DFT results

| formula | symmetry | case | theory | remark | result |
|---|---|---|---|---|---|
| SiCl2I* -> SiClI* + Cl* on RhSi(011) with the MnP structure, Si-terminated, in the b < a < c setting | - | - | rev-vdW-DF2 | this method missed its lab check; the saddle has no imaginary mode on a rigid slab | activation barrier from the adsorbed reactant 0.02 eV |
| SiOCN glass (H atomic fraction 11%, model stoichiometry Si40O40N18C10H14) | - | reaction Si-O + H2O → Si-OH + H-O of one molecule with one Si-O bond, at a single typical bond 1.66 Å long, where the attacked Si has 2 Si–O, 1 Si–N and 1 Si–C bonds and the leaving O has 2 O–Si bonds 120° apart | r2SCAN+rVV10 | not checked against measurements; the glass is a bond-switching model | energy of the molecule beside the bond before it reacts (relative to the free gas and the empty glass) -0.51 eV |
| Al2SiO5/GaN(0001) interface | - | Si atom (bonded to 4 O at 1.56 to 1.69 Å; 4.6 Å into the amorphous Al2SiO5 from the interface at the N face (000-1) of GaN) in a stack | HSE06 ΔSCF | atoms' shifts narrowly missed their lab check; one small model of the interface; the frozen core made Si's shifts 12% too large in test molecules | core-level Si 2p binding-energy shift (relative to the mean line inside the amorphous Al2SiO5) 0.11 eV |
| bare Cu(111) surface | - | reaction Hf(NMe2)4 → Hf(NMe2)3* + NMe2* (Hf(NMe2)4 = tetrakis(dimethylamido)hafnium) at a full inhibitor layer of butylphosphonic acid (bound by BuPO3H2 → PC4H10O3* + ½ H2; 5.4 per nm²), less one molecule per cell,, 1.48 nm² supercell, gas pressure 10 Pa | transition-state theory on r2SCAN+rVV10 | not checked against measurements; a surface atom is drawn up, over an unknown barrier; from a constrained structure, not a true saddle; the inhibitors move aside, over an unknown barrier; the reference layer relaxed to a lower form; with estimated vibrations | log10 of the prefactor of the reaction from the adsorbed state in s⁻¹ (250 °C) 9.9; log10 of the rate constant of the reaction from the adsorbed state in s⁻¹ (250 °C) -27.2 |
| wurtzite CdSe | - | Sb-for-Cd substitution | HSE06 | spin-orbit coupling matters here, and is left out; a charge may not be stable | transition level above valence band (+2/+1) 0.25 eV; transition level below conduction band (+2/+1) 1.33 eV |
| InAgSe2 | R-3m | r2SCAN lattice parameters and atomic positions | r2SCAN + SOC + Boltzmann transport with a constant relaxation time | the same calculation in r2SCAN missed its lab check on Hall coefficients for a constant mean free path; it has a gap, or nearly one, in some functional, so may be no metal; the lattice has imaginary phonons at 295 K in one or more functionals; the mean Hall coefficient's sign depends on the scattering that is assumed | ordinary weak-field Hall coefficient at 295 K (negative if electron-like) (field along a) -128 ×10⁻¹⁰ m³/C; ordinary weak-field Hall coefficient at 295 K (negative if electron-like) (field along c) -142 ×10⁻¹⁰ m³/C; ordinary weak-field Hall coefficient at 295 K (negative if electron-like) (averaged over directions) -132 ×10⁻¹⁰ m³/C |
| P21/c-phase Hf0.5Zr0.5O2 doped with magnesium (3.12% of cations), with oxygen vacancies on 1.56% of oxygen sites for charge compensation and on another 3.12% without compensation | - | stress-free, Zr16Hf15MgO61 SQS supercell, one configuration | r2SCAN+rVV10 | - | effective coordination number of Mg 5.8; mean bond length of Mg 2.128 Å; effective coordination number of Hf 6.5; mean bond length of Hf 2.119 Å; effective coordination number of Zr 6.4; mean bond length of Zr 2.137 Å |
| a-SiOₓ (x = 1.5, Si44O66 model) | - | reaction Si-Si + NH3 → Si-NH2 + H-Si of one molecule with one Si-Si bond, at one 2.36 Å bond picked for a low product, with the attacked Si bonded to 2 O and 2 Si, and the leaving Si to 2 O and 2 Si at angles of 97°, 115° and 117° to the bond | PBE0-D3(BJ) on r2SCAN+rVV10 geometries | the same calculation in r2SCAN+rVV10 missed its lab check on reaction energies; the glass is a bond-switching model | reaction energy (from the free gas and the empty glass, negative if favourable) -1.57 eV |